Within r2SCAN, the (010) facet of In₂PSb (#11) (11.0 Å thin film) is found to have a mean distance to the closest neighbouring atom of 2.773 angstrom, a film thickness (nucleus to nucleus) of 8.919 angstrom and a minimum distance between any two atoms of 2.617 angstrom.